{"formula": "Ba7Al13", "sg": "P-3m1, trigonal", "case": "In dopant on an Al site (11-fold site), 1 out of 26", "xc": "optPBE-vdW", "remark": "doubtful: it includes the strain energy of another functional's geometry", "ΔE_sub [eV]": -0.1}
{"formula": "4Hb-TaSe2", "sg": "P63/mmc", "case": "P substituting for Se (site 1 of 2), 1 in 24", "xc": "PET-OMAD-S (machine-learned potential)", "remark": "doubtful: it includes the strain energy of another functional's geometry", "ΔE_sub [eV]": 0.9}